{"compound": "Sc2Zn7", "space_group": "Cmcm", "method": "DFT (r2SCAN)", "average Bader charge of Sc [e]": 1.48, "average Bader charge of Zn [e]": -0.42}
{"compound": "BiCuP2Se6", "space_group": "R-3", "method": "r2SCAN+rVV10", "average Bader charge of Bi [e]": 1.15, "average Bader charge of Cu [e]": 0.43, "average Bader charge of P [e]": 0.40, "average Bader charge of Se [e]": -0.40}
{"compound": "CePdGa6", "space_group": "P4/mmm", "method": "DFT (r2SCAN)", "average Bader charge of Ce [e]": 1.44, "average Bader charge of Pd [e]": -0.94, "average Bader charge of Ga [e]": -0.08}
{"compound": "Y8GaSn2", "space_group": "C2/m", "method": "DFT (r2SCAN)", "average Bader charge of Y [e]": 0.95, "average Bader charge of Ga [e]": -2.70, "average Bader charge of Sn [e]": -2.47}
{"compound": "BiZrO4", "space_group": "Cmmm", "method": "DFT (r2SCAN)", "average Bader charge of Bi [e]": 2.29, "average Bader charge of Zr [e]": 2.69, "average Bader charge of O [e]": -1.25}
{"compound": "Na3RhCl6", "space_group": "P-31c", "method": "DFT (r2SCAN)", "average Bader charge of Na [e]": 0.89, "average Bader charge of Rh [e]": 1.03, "average Bader charge of Cl [e]": -0.62}
{"compound": "TlInPuCl6", "space_group": "Pc", "method": "r2SCAN+U", "average Bader charge of Tl [e]": 0.81, "average Bader charge of In [e]": 0.86, "average Bader charge of Pu [e]": 2.28, "average Bader charge of Cl [e]": -0.66}
{"compound": "ordered Ga0.25Al0.75", "space_group": "I4/mmm", "method": "DFT (r2SCAN)", "average Bader charge of Ga [e]": -0.83, "average Bader charge of Al [e]": 0.28}
{"compound": "Mg6AgZn2", "space_group": "P-3m1", "method": "DFT (r2SCAN)", "average Bader charge of Mg [e]": 1.18, "average Bader charge of Ag [e]": -1.95, "average Bader charge of Zn [e]": -2.57}
{"compound": "Hg2ZrS2", "space_group": "P-3m1", "method": "r2SCAN+rVV10", "average Bader charge of Hg [e]": 0.05, "average Bader charge of Zr [e]": 2.14, "average Bader charge of S [e]": -1.12}
{"compound": "Zr4Co3Ni", "space_group": "Pmm2", "method": "DFT (r2SCAN)", "average Bader charge of Zr [e]": 1.37, "average Bader charge of Co [e]": -1.38, "average Bader charge of Ni [e]": -1.35}
{"compound": "Na2GeOS2", "space_group": "Cmc21", "method": "DFT (r2SCAN)", "average Bader charge of Na [e]": 0.87, "average Bader charge of Ge [e]": 1.90, "average Bader charge of O [e]": -1.33, "average Bader charge of S [e]": -1.15}
{"compound": "Au3Sb2", "space_group": "C2/c", "method": "DFT (r2SCAN)", "average Bader charge of Au [e]": -0.41, "average Bader charge of Sb [e]": 0.61}
{"compound": "La6PtCl11", "space_group": "C2/m", "method": "r2SCAN+rVV10", "average Bader charge of La [e]": 1.82, "average Bader charge of Pt [e]": -2.46, "average Bader charge of Cl [e]": -0.77}
{"compound": "Bi4Po3Se3", "space_group": "Cm", "method": "r2SCAN+rVV10", "average Bader charge of Bi [e]": 0.83, "average Bader charge of Po [e]": -0.29, "average Bader charge of Se [e]": -0.82}
{"compound": "Ba6IrS2I3", "space_group": "C2/m", "method": "r2SCAN+rVV10", "average Bader charge of Ba [e]": 1.28, "average Bader charge of Ir [e]": -2.20, "average Bader charge of S [e]": -1.49, "average Bader charge of I [e]": -0.83}
{"compound": "K3YAs2O6", "space_group": "P-3m1", "method": "DFT (r2SCAN)", "average Bader charge of K [e]": 0.84, "average Bader charge of Y [e]": 2.27, "average Bader charge of As [e]": 1.66, "average Bader charge of O [e]": -1.35}
{"compound": "Li4Pt2CdZn", "space_group": "P-4m2", "method": "DFT (r2SCAN)", "average Bader charge of Li [e]": 0.85, "average Bader charge of Pt [e]": -1.68, "average Bader charge of Cd [e]": -0.11, "average Bader charge of Zn [e]": 0.06}
{"compound": "CaGa2Se4", "space_group": "Cccm", "method": "r2SCAN+rVV10", "average Bader charge of Ca [e]": 1.55, "average Bader charge of Ga [e]": 1.08, "average Bader charge of Se [e]": -0.93}
{"compound": "C4H8F4MoN2O4Zn", "space_group": "P3121", "method": "r2SCAN+rVV10", "average Bader charge of N [e]": -1.31, "average Bader charge of H [e]": 0.40, "average Bader charge of Zn [e]": 1.44, "average Bader charge of Mo [e]": 2.95, "average Bader charge of C [e]": 0.55, "average Bader charge of O [e]": -1.07}
{"compound": "Y5In2Si", "space_group": "Pbam", "method": "DFT (r2SCAN)", "average Bader charge of Y [e]": 1.40, "average Bader charge of In [e]": -2.25, "average Bader charge of Si [e]": -2.52}
{"compound": "NaAc(SO4)2", "space_group": "P-1", "method": "DFT (r2SCAN)", "average Bader charge of Na [e]": 0.92, "average Bader charge of Ac [e]": 2.46, "average Bader charge of S [e]": 4.08, "average Bader charge of O [e]": -1.44}
{"compound": "NiNb2O6", "space_group": "P-1", "method": "r2SCAN+U", "average Bader charge of Ni [e]": 1.43, "average Bader charge of Nb [e]": 2.77, "average Bader charge of O [e]": -1.16}
{"compound": "Ni3Bi2Se2", "space_group": "R-3m", "method": "DFT (r2SCAN)", "average Bader charge of Ni [e]": 0.07, "average Bader charge of Bi [e]": 0.49, "average Bader charge of Se [e]": -0.60}